DFT results

- NiMgO₂ in P4/mmm: r²SCAN total magnetic moment per atom 0.0 μ_B/atom
- Ru₂Ta₃Si₃ in Cmcm: PBE total magnetic moment per atom 0.0 μ_B/atom
- γ-NiZrH₃: r²SCAN total magnetic moment per atom 0.0 μ_B/atom
- Zn₂Ti in R3m: r²SCAN+D4 total magnetic moment per atom 0.0 μ_B/atom
- FeCaF₆ in P2₁/c: r²SCAN+U (remark: the magnetic order is undecided) total magnetic moment per atom 0.0 μ_B/atom
- AcRhO3 in Pnma: r²SCAN total magnetic moment per atom 0.0 μ_B/atom
- α-MnF₄: r²SCAN+U (remark: the magnetic order is undecided) total magnetic moment per atom 0.0 μ_B/atom
- Zr₃La₄O₁₂ in P1: PBE total magnetic moment per atom 0.0 μ_B/atom
- NbHf₂InO₈ in P2: r²SCANh total magnetic moment per atom 0.0 μ_B/atom
- SbBO₃ in P2₁3: r²SCAN total magnetic moment per atom 0.0 μ_B/atom
- RuOF₂ in Pm: r²SCAN+rVV10 total magnetic moment per atom 0.0 μ_B/atom
- Sn₃InMgCs₃ in Pmn2₁: PBE total magnetic moment per atom 0.0 μ_B/atom
- Os₃C₄O₄Br₈ in P1: r²SCAN+rVV10 (remark: the magnetic order is undecided) total magnetic moment per atom 0.1 μ_B/atom
- Sr5Re2O12 in R-3: r²SCAN total magnetic moment per atom 0.0 μ_B/atom
- ScCoLa₂O₆ in P2₁/c: PBE total magnetic moment per atom 0.0 μ_B/atom
- LiBeF3 in P212121: PBE total magnetic moment per atom 0.0 μ_B/atom